BEEF-vdW predicts that La2Pt2SiGe3 (space group Amm2) (remark: doubtful: it includes the strain energy of another functional's geometry) has an enthalpy of mixing ΔH<sub>mix</sub> from the Cmcm end members LaPtSi<sub>2</sub> and LaPtGe<sub>2</sub> of 24.56 meV/atom. BEEF-vdW gives LaPtSiGe (space group Amm2) (remark: doubtful: it includes the strain energy of another functional's geometry) an enthalpy of mixing ΔH<sub>mix</sub> from the Cmcm end members LaPtSi<sub>2</sub> and LaPtGe<sub>2</sub> of 14.71 meV/atom.